Calculated properties

With HSE06 hybrid DFT, we obtain for Zn-site Ga in ordered Mg₀.₂₅Zn₀.₇₅Se (P4̄3m) (an ordered alloy) (remark: a further charge may be stable; this method missed its lab check) a most positive stable charge state of 1 e and a lowest thermodynamically stable charge state of 0.00 e.
With HSE06 hybrid DFT, we obtain for a Ni interstitial defect in C-type scandia (remark: a lower state may be missing; a further charge may be stable; a charge may not be stable; the carriers may be the host's own; this method missed its lab check) a most positive stable charge state of 4 e.
With r2SCAN with HSE06 band edges, we obtain for Al-site Li in zincblende aluminum phosphide (remark: a further charge may be stable) a most positive stable charge state of 0.00 e and a lowest thermodynamically stable charge state of -2 e.
With DD-RSH-CAM, we obtain for a F interstitial defect in zinc orthostannate (P4₁22) (remark: a lower state may be missing; the carriers may be the host's own; a charge may not be stable; the guest may have taken a host atom's site; this method missed its lab check) a most positive stable charge state of 3 e.
With DD-RSH-CAM, we obtain for In-site Rh in ordered In₀.₅Al₀.₅P (P4̄m2) (remark: a charge may not be stable) a most positive stable charge state of 2 e.
Calculations on interstitial Co in monoclinic As2Se3 (P21/c) with r2SCAN+rVV10 with HSE06 band edges (remark: a lower state may be missing; a further charge may be stable) yield a most positive stable charge state of 2 e.
Calculations on Al-site Ce in magnesium aluminate spinel with DD-RSH-CAM (remark: not checked against measurements) yield a most positive stable charge state of 1 e.
With HSE06 hybrid DFT, we obtain for interstitial Ag in Dy2O3 (Ia-3) (remark: a lower state may be missing; the carriers may be the host's own; a charge may not be stable; a further charge may be stable; this method missed its lab check) a most positive stable charge state of 3 e.
With r2SCAN with HSE06 band edges, we obtain for As-site H in ordered In₀.₂₅Al₀.₇₅As (P4̄3m) (an ordered alloy) a most positive stable charge state of 2 e and a lowest thermodynamically stable charge state of -2 e.
With r2SCAN with HSE06 band edges, we obtain for Zr-site Cu in monoclinic zirconium dioxide (remark: a further charge may be stable; this method missed its lab check) a most positive stable charge state of 2 e.
With HSE06 hybrid DFT, we obtain for Y-site vanadium in rhombohedral yttrium oxyfluoride (remark: this method missed its lab check) a most positive stable charge state of 2 e.
Calculations on Al-site Ag in ordered Ga₀.₇₅Al₀.₂₅P (P4̄3m) (an ordered alloy) with DD-RSH-CAM (remark: a charge may not be stable) yield a most positive stable charge state of 1 e.
With HSE06 hybrid DFT, we obtain for C on S's site in galena (PbS) (Fm-3m) (remark: a charge may not be stable; a further charge may be stable; this method missed its lab check) a most positive stable charge state of 4 e and a lowest thermodynamically stable charge state of -2 e.
With DD-RSH-CAM, we obtain for Be on Al's site in In3AlAs4 (P-43m) (an ordered alloy) (remark: this method missed its lab check) a most positive stable charge state of 0.00 e and a lowest thermodynamically stable charge state of -1 e.
Calculations on P-site Cl in ordered In₀.₂₅Al₀.₇₅P (P4̄3m) (an ordered alloy) with HSE06 hybrid DFT (remark: a further charge may be stable) yield a most positive stable charge state of 2 e and a lowest thermodynamically stable charge state of 0.00 e.
With HSE06 hybrid DFT, we obtain for K on Mg's site in MgZn7Se8 (F-43m) (an ordered alloy) (remark: not checked against measurements) a most positive stable charge state of 1 e and a lowest thermodynamically stable charge state of -1 e.